r2SCAN+rVV10 predicts that the reaction O-AlCl2* + N2H4 → O-AlCl(NHNH2)* + HCl (co-reactant's ligand exchange; following O-H* + AlCl3 → O-AlCl2* + HCl; the grafted Al is bonded to one O and one OH of the surface) on α-cristobalite SiO2(101) surface with 4.9 single silanol groups/nm² (slab area 1.63 nm² per cell) (remark: the saddle covers only part of the step; charges from the smooth valence density) has a net Bader charge of the reacting Al at the TS of 2.45 e, a net Bader charge of the reacting Cl at the TS of -0.72 e, a net Bader charge of the reacting N at the TS of -1.09 e and a net Bader charge of the reacting H at the TS of 0.48 e.
DFT-LDA gives ZrO2:Y,H (antipolar Pbca, Y = 6.25% of cations, H = 3.12% of anions) (σ = 0, single SQS configuration, Zr30Y2O62H2) (remark: not checked against measurements) an E − E_Pca2_1 of -9.8 meV per formula unit.
HSE06 on r2SCAN+rVV10 geometries predicts that cubic rocksalt (B1) AlN with gallium and lutetium substituting 16.7% and 16.7% of the cations, respectively (σ = 0, single SQS configuration, Al32Ga8Lu8N48) (remark: this method missed its lab check) has a calculated band-gap energy (counting any defect levels) of 3.9 eV.
PBEsol on HSE06 geometries predicts that Ga at the Si position next to Cl at the C position in 4H-carborundum (P6_3mc, hexagonal) (4H polytype, charge -1, spin 1/2, on the hexagonal site of C and the hexagonal site of Si, about C1 symmetry, nucleus: Si with 4 C at 1.88 to 1.89 Å and 1 Si at 2.64 Å, 2.64 Å from the atom with the most spin) (remark: the isotropic part lacks core polarization) has an isotropic hyperfine constant a(²⁹Si) of -33.0 MHz and a ²⁹Si anisotropic hyperfine parameter b (with A∥ = a + 2b) of -1.24 MHz.